Simulation summary

1. amorphous InGaZnO4, Ga atom (bonded to 5 O; 3.18 Å from the defect) at interstitial H (charge -1; as H on metal; nearest metals Ga at 1.6 Å, In at 2.5 Å, In at 2.8 Å, In at 3.1 Å and Ga at 3.2 Å): HSE06 on r2SCAN geometries (remark: such values missed their lab check; a learned potential made the glass; usually not the lowest form at this charge) quadrupole coupling C_Q of ⁷¹Ga -6.5 MHz
2. amorphous In-Ga-O with In:Ga = 2:1, Ga atom (bonded to 4 O; 2.77 Å from the defect) at an O vacancy holding one H (charge -1; as H on metal; the missing O was bonded to 3 In and 1 Ga; nearest metals In at 1.7 Å, Ga at 2.2 Å, In at 2.2 Å, Ga at 2.5 Å and Ga at 3.5 Å): r²SCAN (remark: such values missed their lab check; a learned potential made the glass; metals trap two of the electrons, and in HSE06 such forms are almost never as stable as charge +1; the sign means little, as η is near 1) quadrupole coupling C_Q of ⁷¹Ga -14.7 MHz, field-gradient asymmetry η 0.91
3. amorphous Ga2O3, Ga atom (bonded to 4 O; 2.63 Å from the defect) at an O vacancy holding two H (charge +2; as one H on metal and a hydroxyl; the missing O was bonded to 3 Ga; nearest metals Ga at 1.8 Å, Ga at 1.9 Å, Ga at 2.2 Å, Ga at 2.8 Å and Ga at 2.9 Å): r²SCAN (remark: such values missed their lab check; a learned potential made the glass) quadrupole coupling C_Q of ⁷¹Ga 28.2 MHz, field-gradient asymmetry η 0.24
4. amorphous In-Ga-Zn oxide (In:Ga:Zn = 2:1:2), Ga atom (bonded to 5 O at 1.88 to 2.11 Å), defect-free, quenched sample 3: r2SCAN with semicore states (remark: such values missed their lab check; a learned potential made the glass; the sign means little, as η is near 1) quadrupole coupling C_Q of ⁷¹Ga 4.0 MHz
5. amorphous In-Ga-Zn-O (In:Ga:Zn = 2:2:1), Ga atom (bonded to 4 O; 2.97 Å from the defect) at interstitial H (charge +1; as a hydroxyl; nearest metals Zn at 2.4 Å, Zn at 2.6 Å, In at 2.7 Å, In at 2.7 Å and In at 2.8 Å): r²SCAN (remark: such values missed their lab check; a learned potential made the glass) quadrupole coupling C_Q of ⁷¹Ga 13.7 MHz, field-gradient asymmetry η 0.14
6. amorphous In-Ga-Zn-O (In:Ga:Zn = 1:1:2), Ga atom (bonded to 4 O; 3.40 Å from the defect) at an O vacancy (charge +2; the missing O was bonded to 1 In and 2 Ga; nearest metals In at 2.2 Å, Ga at 3.0 Å, Ga at 3.0 Å, Zn at 3.1 Å and Ga at 3.4 Å): HSE06 on r2SCAN geometries (remark: such values missed their lab check; a learned potential made the glass) quadrupole coupling C_Q of ⁷¹Ga 6.3 MHz
7. amorphous In-Ga-Zn-O (In:Ga:Zn = 1:3:2), Ga atom (bonded to 4 O at 1.82 to 1.89 Å) (the highest in coupling of 3 such), defect-free, melt-quenched sample 1: HSE06 on r2SCAN geometries (remark: such values missed their lab check; a learned potential made the glass) quadrupole coupling C_Q of ⁷¹Ga 23.1 MHz
8. amorphous In-Ga-Zn oxide (In:Ga:Zn = 4:2:3), Ga atom (bonded to 5 O; 3.55 Å from the defect) at an O vacancy (charge +2; the missing O was bonded to 2 In and 2 Ga; nearest metals Ga at 2.3 Å, In at 2.3 Å, Ga at 2.6 Å, In at 2.6 Å and In at 3.4 Å): HSE06 on r2SCAN geometries (remark: such values missed their lab check; a learned potential made the glass) quadrupole coupling C_Q of ⁷¹Ga -22.7 MHz
9. amorphous In-Ga-Zn-O (In:Ga:Zn = 5:1:3), Ga atom (bonded to 4 O; 2.54 Å from the defect) at interstitial H (charge +1; as a hydroxyl; nearest metals Zn at 2.2 Å, Ga at 2.5 Å, In at 2.7 Å, In at 2.7 Å and In at 2.7 Å): LAK on r2SCAN geometries (remark: such values missed their lab check; a learned potential made the glass; the structure isn't a minimum in HSE06) quadrupole coupling C_Q of ⁷¹Ga 23.0 MHz
10. amorphous In-Ga-Zn-O (In:Ga:Zn = 3:1:1), Ga atom (bonded to 4 O; to 5 O without the defect; 2.78 Å from the defect) at interstitial H (charge -1; as a hydroxyl; nearest metals Ga at 2.4 Å, Zn at 2.7 Å, Ga at 2.8 Å, Zn at 2.8 Å and Zn at 3.0 Å): HSE06 on r2SCAN geometries (remark: such values missed their lab check; a learned potential made the glass; it may ionize in a larger cell; metals trap two of the electrons, and in HSE06 such forms are almost never as stable as charge +1; includes a lasting rearrangement of the glass) quadrupole coupling C_Q of ⁷¹Ga 23.1 MHz
11. amorphous Ga-Zn-O with Ga:Zn = 2:1, Ga atom (bonded to 4 O; 3.37 Å from the defect) at an O vacancy holding one H (charge +1; as H on metal; the missing O was bonded to 2 Ga and 1 Zn; nearest metals Ga at 1.8 Å, Zn at 2.2 Å, Ga at 2.8 Å, Ga at 3.1 Å and Ga at 3.3 Å): HSE06 on r2SCAN geometries (remark: such values missed their lab check; a learned potential made the glass) quadrupole coupling C_Q of ⁷¹Ga -13.7 MHz
12. amorphous In-Ga-O with In:Ga = 1:5, Ga atom (bonded to 4 O; 2.76 Å from the defect) at an O vacancy holding one H (charge +1; as H on metal; the missing O was bonded to 3 Ga; nearest metals Ga at 1.8 Å, Ga at 2.2 Å, Ga at 2.3 Å, Ga at 2.8 Å and Ga at 3.4 Å): r²SCAN (remark: such values missed their lab check; a learned potential made the glass) quadrupole coupling C_Q of ⁷¹Ga 21.3 MHz, field-gradient asymmetry η 0.50
13. amorphous In-Ga-Zn-O (In:Ga:Zn = 2:3:1), Ga atom (bonded to 5 O at 1.87 to 2.17 Å), defect-free, melt-quenched sample 2: HSE06 on r2SCAN geometries (remark: such values missed their lab check; a learned potential made the glass) quadrupole coupling C_Q of ⁷¹Ga 19.7 MHz
14. amorphous In-Ga-Zn-O (In:Ga:Zn = 1:4:1), Ga atom (bonded to 5 O; to 4 O without the defect; 3.98 Å from the defect) at interstitial H (charge -1; as H on metal; nearest metals Ga at 1.6 Å, Ga at 2.5 Å, In at 2.7 Å, Ga at 2.9 Å and Ga at 3.4 Å): HSE06 on r2SCAN geometries (remark: such values missed their lab check; a learned potential made the glass; usually not the lowest form at this charge) quadrupole coupling C_Q of ⁷¹Ga -20.5 MHz
15. amorphous In-Ga-Zn-O (In:Ga:Zn = 10:1:1), Ga atom (bonded to 4 O; 3.03 Å from the defect) at interstitial H (charge -1; as H on metal; nearest metals In at 1.9 Å, In at 2.0 Å, Ga at 2.8 Å, Ga at 3.0 Å and In at 3.1 Å): HSE06 on r2SCAN geometries (remark: such values missed their lab check; a learned potential made the glass; usually not the lowest form at this charge) quadrupole coupling C_Q of ⁷¹Ga 9.0 MHz